Computed values

With r²SCAN, we obtain for an O atom (bonded to 1 In and 2 Ga; 3.08 Å from the defect) at an O vacancy holding one H (charge +1; as H on metal; the missing O was bonded to 2 Ga; nearest metals Ga at 1.8 Å, Ga at 2.0 Å, Ga at 2.7 Å, In at 3.3 Å and In at 3.6 Å) in indium gallium oxide (amorphous, 1 In per 2 Ga) (remark: not checked against measurements; a learned potential made the glass; without the cell's charged background, about 0.2 eV higher per unit of positive charge; with the core hole its sign may differ) an initial-state chemical shift of the O 1s binding energy from its mean in the defect-free film of 0.35 eV and an initial-state oxygen 1s core-electron binding energy minus that of the same atom without the defect of 0.33 eV. Calculations on an O atom (bonded to 1 In and 2 Ga; 3.40 Å from the defect) at an O vacancy holding two H (charge +2; as one H on metal and a hydroxyl; the missing O was bonded to 1 In and 2 Ga; nearest metals Ga at 1.8 Å, Ga at 1.9 Å, In at 2.3 Å, Ga at 3.1 Å and Ga at 3.3 Å) in indium gallium oxide (amorphous, 1 In per 5 Ga) with r²SCAN (remark: not checked against measurements; a learned potential made the glass; without the cell's charged background, about 0.2 eV higher per unit of positive charge; with the core hole its sign may differ) yield an initial-state chemical shift of the O 1s binding energy from its mean in the defect-free film of -0.09 eV and an initial-state oxygen 1s core-electron binding energy minus that of the same atom without the defect of 0.09 eV. With r²SCAN, we obtain for an O atom (bonded to 2 Ga and 1 Zn; 2.89 Å from the defect) at interstitial H (charge -1; as a hydroxyl; nearest metals Ga at 2.4 Å, Ga at 2.4 Å, Ga at 2.6 Å, Ga at 2.9 Å and Ga at 3.0 Å) in gallium zinc oxide (amorphous, 2 Ga per 1 Zn) (remark: not checked against measurements; a learned potential made the glass; metals trap two of the electrons; includes a lasting rearrangement of the glass; without the cell's charged background, about 0.2 eV higher per unit of positive charge; with the core hole its sign may differ) an initial-state chemical shift of the O 1s binding energy from its mean in the defect-free film of 0.05 eV and an initial-state oxygen 1s core-electron binding energy minus that of the same atom without the defect of -0.37 eV. With r²SCAN, we obtain for an O atom (bonded to 3 In and 1 Zn; 3.26 Å from the defect) at an O vacancy holding one H (charge +1; as H on metal; the missing O was bonded to 3 In; nearest metals In at 2.0 Å, In at 2.3 Å, In at 3.4 Å, In at 3.6 Å and In at 3.8 Å) in indium zinc oxide (amorphous, 2 In per 1 Zn) (remark: not checked against measurements; a learned potential made the glass; without the cell's charged background, about 0.2 eV higher per unit of positive charge; with the core hole its sign may differ) an initial-state chemical shift of the O 1s binding energy from its mean in the defect-free film of -0.23 eV and an initial-state oxygen 1s core-electron binding energy minus that of the same atom without the defect of 0.02 eV. Calculations on an O atom (bonded to 2 Ga and 2 Zn; 2.62 Å from the defect) at interstitial H (charge -1; as a hydroxyl; nearest metals Zn at 2.4 Å, Ga at 2.4 Å, Zn at 2.4 Å, Zn at 2.6 Å and Ga at 3.2 Å) in amorphous Ga-Zn oxide (Ga:Zn = 1:1) with r²SCAN (remark: not checked against measurements; a learned potential made the glass; metals trap two of the electrons; includes a lasting rearrangement of the glass; without the cell's charged background, about 0.2 eV higher per unit of positive charge; with the core hole its sign may differ) yield an initial-state chemical shift of the O 1s binding energy from its mean in the defect-free film of -0.39 eV and an initial-state oxygen 1s core-electron binding energy minus that of the same atom without the defect of -1.02 eV. With r²SCAN, we obtain for an O atom (bonded to 2 Ga and 1 Zn; 3.06 Å from the defect) at interstitial H (charge +1; as a hydroxyl; nearest metals Ga at 2.4 Å, Ga at 2.5 Å, Ga at 2.7 Å, Ga at 3.1 Å and Ga at 3.4 Å) in amorphous Ga-Zn oxide (Ga:Zn = 5:1) (remark: not checked against measurements; a learned potential made the glass; includes a lasting rearrangement of the glass; without the cell's charged background, about 0.2 eV higher per unit of positive charge; with the core hole its sign may differ) an initial-state chemical shift of the O 1s binding energy from its mean in the defect-free film of 0.26 eV and an initial-state oxygen 1s core-electron binding energy minus that of the same atom without the defect of -0.01 eV. Calculations on an O atom (neighbours Zn at 1.93 Å (which has 4 O), Ga at 2.01 Å (5 O), Ga at 2.09 Å (5 O), In at 2.16 Å (5 O); 2.53 Å from the defect) at an O vacancy holding one H (charge +1; as H on metal; the missing O was bonded to 2 In, 1 Ga and 1 Zn; nearest metals Ga at 2.1 Å, In at 2.2 Å, Zn at 2.3 Å, In at 2.9 Å and Ga at 3.5 Å) in amorphous InGaZnO_x (In/Ga/Zn molar ratio 2/3/1) with r²SCAN (remark: not checked against measurements; a learned potential made the glass; without the cell's charged background, about 0.2 eV higher per unit of positive charge; with the core hole its sign may differ) yield an initial-state chemical shift of the O 1s binding energy from its mean in the defect-free film of 0.50 eV and an initial-state oxygen 1s core-electron binding energy minus that of the same atom without the defect of 0.49 eV. With r²SCAN, we obtain for an O atom (bonded to 1 Ga and 2 Zn; 3.26 Å from the defect) at interstitial H (charge -1; as H on metal; nearest metals Ga at 1.7 Å, Zn at 1.8 Å, Ga at 2.8 Å, Ga at 3.0 Å and Ga at 3.1 Å) in amorphous InGaZnO_x (In/Ga/Zn molar ratio 1/4/1) (remark: not checked against measurements; a learned potential made the glass; usually not the lowest form at this charge; without the cell's charged background, about 0.2 eV higher per unit of positive charge; with the core hole its sign may differ) an initial-state chemical shift of the O 1s binding energy from its mean in the defect-free film of -0.84 eV and an initial-state oxygen 1s core-electron binding energy minus that of the same atom without the defect of 0.00 eV. With r²SCAN, we obtain for an O atom (bonded to 2 In and 1 Ga; 2.50 Å from the defect) at an O vacancy with one H 4.1 Å away (charge -1; as H on metal; the missing O was bonded to 3 In and 1 Ga; the metals nearest to the vacant site are In at 1.6 Å, In at 1.7 Å, In at 2.5 Å, In at 3.3 Å and In at 3.4 Å) in amorphous InGaZnO_x (In/Ga/Zn molar ratio 4/1/1) (remark: not checked against measurements; a learned potential made the glass; it may ionize in a larger cell; metals trap two of the electrons, and in HSE06 such forms are almost never as stable as charge +1; without the cell's charged background, about 0.2 eV higher per unit of positive charge; with the core hole its sign may differ) an initial-state chemical shift of the O 1s binding energy from its mean in the defect-free film of -0.29 eV and an initial-state oxygen 1s core-electron binding energy minus that of the same atom without the defect of -0.18 eV. With r²SCAN, we obtain for an O atom (bonded to 2 In, 1 Ga and 1 Zn; 3.09 Å from the defect) at an O vacancy with one H 2.7 Å away (charge -1; as H on metal; the missing O was bonded to 2 In and 1 Zn; the metals nearest to the vacant site are Zn at 1.7 Å, In at 1.7 Å, In at 2.3 Å, Zn at 3.2 Å and In at 3.3 Å) in a-InGaZnO4 at a low density of 5.53 g/cm³ (remark: not checked against measurements; a learned potential made the glass; metals trap two of the electrons, and in HSE06 such forms are almost never as stable as charge +1; without the cell's charged background, about 0.2 eV higher per unit of positive charge; with the core hole its sign may differ) an initial-state chemical shift of the O 1s binding energy from its mean in the defect-free film of 0.32 eV and an initial-state oxygen 1s core-electron binding energy minus that of the same atom without the defect of -0.36 eV. With r²SCAN, we obtain for an O atom (bonded to 2 In and 1 Zn; to 3 In and 1 Zn without the defect; 3.88 Å from the defect) at interstitial H (charge +1; as a hydroxyl; nearest metals Zn at 2.4 Å, Ga at 2.4 Å, In at 2.4 Å, In at 2.5 Å and Zn at 2.6 Å) in amorphous InGaZnO_x (In/Ga/Zn molar ratio 5/1/3) (remark: not checked against measurements; a learned potential made the glass; without the cell's charged background, about 0.2 eV higher per unit of positive charge; with the core hole its sign may differ) an initial-state chemical shift of the O 1s binding energy from its mean in the defect-free film of -0.30 eV and an initial-state oxygen 1s core-electron binding energy minus that of the same atom without the defect of -0.20 eV. Calculations on an O atom (bonded to 1 In and 2 Ga; 3.33 Å from the defect) at interstitial H (charge +1; as a hydroxyl; nearest metals In at 2.7 Å, In at 2.7 Å, In at 2.8 Å, Ga at 3.0 Å and Ga at 3.4 Å) in indium gallium oxide (amorphous, 1 In per 1 Ga) with r²SCAN (remark: not checked against measurements; a learned potential made the glass; without the cell's charged background, about 0.2 eV higher per unit of positive charge; with the core hole its sign may differ) yield an initial-state chemical shift of the O 1s binding energy from its mean in the defect-free film of 0.21 eV and an initial-state oxygen 1s core-electron binding energy minus that of the same atom without the defect of 0.06 eV.